First-principles data

ωB97M-V//ωB97X-D3(BJ) run on gas-phase ion-pair formation e⁻ + MoOCl(OEt) → MoOCl⁻ + OEt⁺ (rearranged) + e⁻ (remark: not checked against measurements; a ground state's spin is unsure) finished: reaction threshold energy from thermochemistry at 0 K = 8.82 eV
B2GP-PLYP-D3(BJ)//ωB97X-D3(BJ) run on gaseous SiF3Cl, name: chlorotrifluorosilane (remark: not checked against measurements) finished: VDE (anion) = 2.65 eV
LAK on r2SCAN geometries run on amorphous phase of In-Ga-Zn-O with 1:3:2 cation stoichiometry, O atom (bonded to 1 In, 1 Ga and 1 Zn; 3.31 Å from the defect) at interstitial H (charge -1; as a hydroxyl; nearest metals Ga at 2.4 Å, Zn at 2.5 Å, Zn at 2.5 Å, Zn at 2.7 Å and Ga at 2.7 Å) (remark: such values missed their lab check; a learned potential made the glass; metals trap two of the electrons, and in HSE06 such forms are almost never as stable as charge +1; includes a lasting rearrangement of the glass) finished: oxygen-17 quadrupolar coupling C_Q = 4.47 MHz
r2SCAN+rVV10 run on polar orthorhombic (Pca21) Hf0.5Zr0.5O2 with S on 6.25% of the anion sites, stress-free, one quasi-random Hf16Zr16O60S4 cell finished: effective coordination number around Hf = 6.5, mean bond distance of Hf to its bonded neighbours = 2.145 Å, effective coordination number around Zr = 6.4, mean bond distance of Zr to its bonded neighbours = 2.156 Å, effective coordination number around O = 3.4, mean bond distance of O to its bonded neighbours = 2.143 Å
a mean-field microkinetic model on optB88-vdW//rev-vdW-DF2 (worse than guessing on published processes) run on MoSi2 film grown by thermal ALD from sequential MoF6 and Si2H6 exposures, in that order, on Si-terminated tetragonal-phase MoSi2(112), doses: 10 Pa for 2 s then 100 Pa for 10 s, with 5 s purges (remark: this model missed its lab check; some by-products' volatility is assumed; saturation is unsure, as dense layers rebuild the surface; self-limited growth; the amount may depend on the film's assumed reach) finished: net GPC (Mo, 300 °C) = 3.5 atoms/nm², net GPC (Si, 300 °C) = 7.0 atoms/nm², net GPC (Mo, 400 °C) = 4.9 atoms/nm², net GPC (Si, 400 °C) = 9.8 atoms/nm²
r2SCAN run on zinc-blende phase of Al0.75Sc0.25N in which magnesium substitutes for 4.17% of the cations and oxygen for 4.17% of the anions, stress-free, one quasi-random Al34Sc12Mg2N46O2 cell (remark: not checked against measurements) finished: E − E_wz = 104.1 meV per formula unit
r2SCAN+rVV10//rev-vdW-DF2 run on SiCl3CH3 adspecies on the Si-terminated (011) surface of IrSi (cell axes b < a < c) (remark: the same calculation in rev-vdW-DF2 missed its lab check on binding energies) finished: Gibbs free energy change on adsorption (harmonic) at 200 °C and 10 Pa = 0.63 eV, Gibbs free energy change on adsorption (harmonic) at 300 °C and 10 Pa = 0.87 eV, Gibbs free energy change on adsorption (harmonic) at 400 °C and 10 Pa = 1.10 eV
harmonic transition-state theory on rev-vdW-DF2 run on the reaction Ru(Me-amd)* + O* → Ru(CH3NC(CH3)NCH2)* + OH* on Ru(10-11), Me-amd: N,N'-dimethylacetamidinate (remark: this method missed its lab check on barriers) finished: 200 °C forward rate constant per site at unit coverages, log10(k/s⁻¹) = -1.9, 300 °C forward rate constant per site at unit coverages, log10(k/s⁻¹) = 0.6, 400 °C forward rate constant per site at unit coverages, log10(k/s⁻¹) = 2.4, log10 of the site-normalized backward rate constant in s⁻¹ at unit coverages, 300 °C = 1.8
ωB97M-V/SMD//B3LYP-D4 run on the aqueous cleavage of the Si-N bond of SiF-NH at a corner of the cage Si4(NH)6, whose other corners bear H (a cluster model of silicon nitride) by HF with H3O⁺, 3 further explicit waters, etchant at 1 mol/L, its parts already together, associative path (remark: this method missed its lab check) finished: electronic energy of the reactant complex relative to the isolated reactants = -76.8 kJ/mol, ΔE_elec of TS1 (Si–F formation, 2 H transfers) vs. separated reactants = -67.8 kJ/mol, adduct-intermediate electronic energy measured from the reactants at infinite separation = -153.4 kJ/mol, electronic energy ΔE of the second TS (rupture of the Si–N bond) measured from the separated reactants = -152.1 kJ/mol, electronic energy of the post-reaction complex with respect to the separated reactants = -237.9 kJ/mol
ωB97M-V//ωB97X-D3(BJ) run on the gas-phase dissociative electron attachment e⁻ + Ti(OtBu)3 → Ti(OtBu)2 + OtBu⁻ (remark: not checked against measurements) finished: reaction threshold energy from thermochemistry at 0 K = 2.94 eV
PW6B95-D3(BJ)//ωB97X-D3(BJ) run on the gas-phase ligand exchange BCl3 + BH3 → BHCl2 + BH2Cl (remark: not checked against measurements) finished: enthalpy of the singlet transition state for step 1 of 2 relative to the separated reactants at 298 K = -11.4 kJ/mol
rev-vdW-DF2 run on the reaction Mo((CH3)3CN)* → Mo* + (CH3)3CN* on Mo(111) (remark: this method missed its lab check) finished: energy barrier for the surface reaction from the adsorbed initial state = 0.83 eV